N in place of Si at the interface of C49-TiSi2(010) on Si(001), 1.69×10¹⁴ per cm² / r2SCAN (remark: another sort of site lies lower; the contact is strongly strained; an idealized interface; this method failed its lab check) / relative energy E$_{rel}$ on an interior Si lattice site (main interface site taken as zero): 2.61 eV / energy of an interstitial in bulk Si relative to the main interface site: 2.46 eV / E(Si site, 6th atomic layer of Si) − E(main interface site): 2.56 eV / energy at the substitutional site in the third Si atomic layer relative to the main interface site: 2.01 eV / energy on the substitutional site in the first atomic layer of Si relative to the main interface site: 0.29 eV / E(interstitial at interface) − E(main interface site): -0.24 eV
C2/c Ta2O5(100) on Cmc21 Zn2PN3(100) / r2SCAN+rVV10 / interfacial work of separation: 1.94 J/m2 / smallest cross-interface atomic separation: 2.01 Å / interface dipole potential step ΔV: 1.34 eV
LaAsTe(100) (Pnma)/La$_{2}$Si$_{2}$O$_{7}$(001) (P2$_{1}$/c) junction / r2SCAN+rVV10 with HSE06 band edges / valence band step from La$_{2}$Si$_{2}$O$_{7}$ to LaAsTe: 3.64 eV / conduction band step from La$_{2}$Si$_{2}$O$_{7}$ to LaAsTe: -2.86 eV
NiSi(011) (MnP structure)–Ta(110) interface / r2SCAN+rVV10 / interfacial separation: 1.75 Å
SiGe(110) (F$\bar{4}$3m) on top of CuBr(110) (F$\bar{4}$3m) / r2SCAN+rVV10 / interfacial work of separation: 1.15 J/m2 / min. cross-interface atomic distance: 2.21 Å / interfacial dipole shift: -0.03 eV
NiSi$_{2}$(110) (fluorite structure)–Rh(111) interface / r2SCAN+rVV10 (remark: this method failed its lab check) / interfacial work of separation: 4.54 J/m2 / adhesion energy W$_{ad}$ (capped at twice the metal's surface energy): 4.54 J/m2 / wetting angle: 46 °
R-3m RbNdO2(10-14) on F-43m CdTe(110) / r2SCAN+rVV10 / interfacial work of separation: 0.41 J/m2 / smallest cross-interface atomic separation: 2.13 Å / interface dipole potential step ΔV: -1.64 eV
TiRu contact on InP(100) / r2SCAN / interfacial energy: 0.52 J/m2
Ru(0001) (P6$_{3}$/mmc) on top of Al$_{2}$O$_{3}$(0001) (R$\bar{3}$c) / r2SCAN+rVV10 / smallest cross-interface atomic separation: 2.38 Å / interface dipole potential step ΔV: 1.93 eV
ZnTe(100) (F$\bar{4}$3m)/InP(100) (F$\bar{4}$3m) junction, lattice match 2 / r2SCAN+rVV10 with HSE06 band edges / valence band step from InP to ZnTe: 0.60 eV
BaO-terminated BaSnO$_{3}$(001) (cubic perovskite structure)–Zr(0001) interface / r2SCAN+rVV10 / interfacial separation: 2.38 Å
Zr$_{5}$Si$_{3}$ contact on Si(111), with interfacial Sn / r2SCAN with HSE06 band edges (remark: this method failed its lab check) / Φ$_{Bn}$: 0.35 eV / Φ$_{Bp}$: 0.77 eV